Computed values

Au2InAlSe4 in I-4 was studied in r²SCAN+rVV10, where its imaginary part of the interband dielectric function at 3 eV equals 6.2 and its imaginary part of the interband dielectric function at 5 eV equals 6.9.

Na2Sc2NpS6 in C2/m was studied in DFT (r2SCAN), where its density of states effective mass for electrons equals 6.1 m_e, its Nc at room temperature equals 3.8e+20 per cm³, its CB1–CB2 separation within the CBM spin channel equals 0.03 eV, its hole effective mass mp* equals 9.1 m_e, its valence band DOS mass equals 9.6 m_e and its effective density of states in the valence band at room temperature equals 7.5e+20 per cm³.

full-Heusler ScAu2Al was studied in DFT (r2SCAN), where its σ_abs/V for a small spherical nanoparticle in water at λ = 400–700 nm equals 23 μm²/μm³ and its σ_abs/V for a small spherical nanoparticle in water at λ = 700–1350 nm equals 4.5 μm²/μm³.

La2Pt4AuGa3 in P-4m2 was studied in DFT (r2SCAN), where its EFG tensor eigenvalue Vzz for La equals 5.46 ×10²¹ V/m², its asymmetry parameter of the electric field gradient at La equals 0.93, its La quadrupolar coupling constant CQ (absolute value) equals 27.2 MHz and its highest La NQR frequency equals 5.29 MHz.